First-principles data

Task: estimate the GGA-PBEsol result for alpha-Fe(110) surface (7.9 Å thin film).
Answer: nearest-neighbor distance averaged over all atoms 2.411 Å, film thickness measured between the outermost atomic centers 5.912 Å and shortest nearest-neighbor distance 2.411 Å

Task: estimate the GGA-PBEsol result for the (110) facet of Y-Pt-Zn compound YPtZn in I4mm (5.0 Å thin film).
Answer: nearest-neighbor distance averaged over all atoms 2.638 Å, film thickness measured between the outermost atomic centers 2.915 Å and shortest nearest-neighbor distance 2.564 Å

Task: estimate the GGA-PBEsol result for the (100) facet of zirconium hafnium selenide (ZrHfSe4) in I-4m2 (5.3 Å thin film).
Answer: nearest-neighbor distance averaged over all atoms 2.524 Å, film thickness measured between the outermost atomic centers 3.339 Å and shortest nearest-neighbor distance 2.460 Å

Q: What does GGA-PBEsol give for tetragonal WSi2(001) surface in I4/mmm (11.7 Å thin film)?
A: The nearest-neighbor distance averaged over all atoms is 2.556 Å, the film thickness measured between the outermost atomic centers is 10.27 Å and the shortest nearest-neighbor distance is 2.527 Å.

Task: estimate the r²SCAN result for a sheet of Nb3 S2 Te6 W1.
Answer: nearest-neighbor distance averaged over all atoms 2.588 Å, thickness between the outermost atoms 3.987 Å, lattice parameter along the a axis 7.165 Å, b lattice parameter 12.40 Å, average distance from W to the nearest atom 2.376 Å and average distance from Nb to the nearest atom 2.437 Å

Q: What does PBE+D3(BJ) give for a sheet of magnesium zinc chloride (MgZnCl4) in C2/m (N = 2 layers)?
A: The nearest-neighbor distance averaged over all atoms is 2.479 Å, the thickness between the outermost atoms is 8.657 Å and the mean layer spacing is 5.882 Å.

Task: estimate the r2SCAN+D3(BJ) result for a sheet of α-HgI2 in P4_2/nmc (N = 2 layers).
Answer: nearest-neighbor distance averaged over all atoms 2.828 Å and mean layer spacing 6.369 Å

Task: estimate the GGA-PBEsol result for the (110) facet of iridium nickel silicide (IrNiSi2) in Pmm2 (8.9 Å thin film).
Answer: nearest-neighbor distance averaged over all atoms 2.327 Å, film thickness measured between the outermost atomic centers 6.999 Å and shortest nearest-neighbor distance 2.281 Å

Task: estimate the GGA-PBEsol result for the (111) surface of antifluorite Li2Se in Fm-3m (10.3 Å film).
Answer: nearest-neighbor distance averaged over all atoms 2.557 Å, film thickness measured between the outermost atomic centers 8.300 Å and shortest nearest-neighbor distance 2.529 Å

Task: estimate the GGA-PBE result for the (100) facet of Co-Ag-Cu compound Co2AgCu4 in C2/m (15.8 Å thin film).
Answer: nearest-neighbor distance averaged over all atoms 2.476 Å, film thickness measured between the outermost atomic centers 15.13 Å and shortest nearest-neighbor distance 2.266 Å

Task: estimate the GGA-PBE result for Ni3Ti-type HfPd3(0001) surface (16.3 Å thin film).
Answer: nearest-neighbor distance averaged over all atoms 2.756 Å, film thickness measured between the outermost atomic centers 13.93 Å and shortest nearest-neighbor distance 2.711 Å

Q: What does GGA-PBEsol give for the (101) facet of Ti-Ta-Ru compound TiTa2Ru3 in P4/mmm (11.6 Å thin film)?
A: The nearest-neighbor distance averaged over all atoms is 2.598 Å, the film thickness measured between the outermost atomic centers is 10.38 Å and the shortest nearest-neighbor distance is 2.476 Å.

Task: estimate the GGA-PBE result for the (110) facet of calcium aluminum carbide (CaAl2C2) in P2/m (5.0 Å thin film).
Answer: nearest-neighbor distance averaged over all atoms 2.050 Å, film thickness measured between the outermost atomic centers 3.133 Å and shortest nearest-neighbor distance 1.882 Å

Q: What does GGA-PBEsol give for the (010) surface of Sb4Se3Te3 in C2/m (4.2 Å film)?
A: The nearest-neighbor distance averaged over all atoms is 2.638 Å, the film thickness measured between the outermost atomic centers is 3.984 Å and the shortest nearest-neighbor distance is 2.543 Å.

Q: What does GGA-PBEsol give for a (100) film of tungsten molybdenum silicide (W2MoSi6) (approximately 12 Å in thickness, {112}-oriented in the parent tetragonal frame, arsenic in place of the outermost silicon)?
A: The nearest-neighbor distance averaged over all atoms is 2.519 Å, the thickness between the outermost atoms is 11.41 Å and the substituent–host NN distance in the slab is 2.443 Å.

Task: estimate the GGA-PBE result for Al3 As3 Ga1 P1(11-20) surface in R3m (10.0 Å thin film).
Answer: nearest-neighbor distance averaged over all atoms 2.424 Å, film thickness measured between the outermost atomic centers 8.579 Å and shortest nearest-neighbor distance 2.334 Å